First-principles data

| Formula | Symmetry | Case | Functional | Remark | Result |
|---|---|---|---|---|---|
| Si | - | complex of a Pt substitutional and a Na interstitial, charge 0, spin 1/2, about C1 symmetry, nucleus: Si with 3 Si at 2.28 to 2.50 Å, 1 Pt at 2.37 Å and 1 Na at 2.56 Å, 2.37 Å from the atom with the most spin | r²SCAN on HSE06 geometries | the ground state is unsure | spin density integrated over the atom's Voronoi cell 0.053 electrons |
| 3C-SiC | F$\bar{4}$3m | complex of P substituting for Si and a Si vacancy, 3C polytype, charge -1, spin 1, about Cs symmetry, nucleus: P with 4 C at 1.70 to 1.85 Å, part of the defect, 3.71 Å from the atom with the most spin | DD-PBE0 on HSE06 geometries | the isotropic part lacks core polarization | ³¹P Fermi contact hyperfine constant 0.48 MHz; ³¹P anisotropic hyperfine coupling constant b (A∥ = a + 2b) 0.55 MHz |